We ran HSE06 on the (100) surface plane of tetragonal Ni$_{5}$Ga$_{2}$Si [I4/mmm, No. 139] (film thickness 7.3 Å) and found that its calculated band gap is 0.00 eV. When the (001) surface of HfZrCu3 [Cmcm] (8.4 Å film) is calculated with r²SCAN+SOC, the work function is 4.04 eV. We ran vdW-DF-C09 on N substituting for O (site 1 of 3) in SiO2 [I41/amd] (6.25% N) and found that its net spin moment of the cell is 1 μB and its largest spin moment on one atom is 0.698 μB. We ran HSE06 on a F atom occupying an O lattice site in orthorhombic HfO$_{2}$ [Pbcn, No. 60] (site fraction 1/16) and found that its calculated widest gap near the Fermi level is 6.079 eV and its calculated gap between filled and empty levels is 0.000 eV. When undoped HfO2 (phase not stated) is measured, the band gap is 6.0 eV. We ran HSE06 on orthorhombic Ag$_{3}$VSe$_{4}$ [Pmn2$_{1}$, No. 31] and found that its calculated widest gap near the Fermi level is 1.082 eV and its calculated gap between filled and empty levels is 1.082 eV. When a neutral Au antisite on the Al site in hexagonal MnAu$_{2}$Al [P6$_{3}$/mmc, No. 194] (32-atom simulation cell) is calculated with SOGGA (remark: doubtful), the net spin moment of the cell is 34.25 μB. When the (101) surface plane of tetragonal Ag$_{9}$Cu [P4/mmm, No. 123] (film thickness 8.5 Å) is calculated with BEEF-vdW (remark: doubtful: it includes the strain energy of another functional's geometry), the surface energy is 0.92 J/m2. When the neutral Al vacancy (next to 6 Al, 2 Cu and 4 Mo) in orthorhombic Mo$_{4}$NiCuAl$_{10}$ [Pmmm, No. 47] (32-atom simulation cell) is calculated with r2SCAN, the density of states within about 0.4 eV of the Fermi level is 0.448 states/eV per atom, the spin polarisation near the Fermi level is -41.69 %, the net spin moment of the cell is 3.643 μB and the largest spin moment on one atom is 0.792 μB. When the (110) surface of CdSn4Se5 [I4/m] (13.2 Å film) is calculated with HISS, the ionization potential is 4.65 eV. When a neutral Hf antisite on the Zr site in hexagonal Hf$_{3}$Zr$_{3}$GaBi$_{2}$ [P$\bar{6}$2m, No. 189] (27-atom cell, chemical potentials of the pure elements) is calculated with r2SCAN, the formation energy is 0.45 eV. When a (001)-oriented film of ScPdGa (slab thickness of about 8 Å) is calculated with optPBE-vdW, the density of states within about 0.2 eV of the Fermi level is 0.792 states/eV per atom. When the neutral Zr vacancy in tetragonal ScZr$_{2}$Al [P4/mmm, No. 123] (32-atom cell, chemical potentials of the pure elements) is calculated with r2SCAN, the formation energy is 1.95 eV. When a Sb atom occupying a Te lattice site (site 2 of 3) in trigonal Cd$_{2}$Zn$_{2}$SeTe$_{3}$ [P3m1, No. 156] (site fraction 1/12) is calculated with LDA (remark: doubtful: the moment doesn't fit the electron count, so bands are partly filled on this k-mesh), the calculated gap between filled and empty levels is 0.000 eV. We ran r2SCAN on tetragonal CeNbO$_{4}$ [I4$_{1}$/a, No. 88] and found that its magnetic moment is 0.17 μB/atom. When tetragonal CaMnRuGe$_{2}$ [I$\bar{4}$m2, No. 119] is calculated with PET-OMat-S (machine-learned potential), the shear modulus (Hill average) is 45.51 GPa, the Young's modulus (Hill average) is 116.6 GPa, the elastic constant C11 is 135.5 GPa, the elastic constant C12 is 51.56 GPa, the elastic constant C13 is 71.25 GPa and the elastic constant C33 is 143.3 GPa. We ran LDA on the (100) surface of Zr2Te [C2/m] (22.8 Å film) and found that its density of states within about 0.2 eV of the Fermi level is 0.940 states/eV per atom.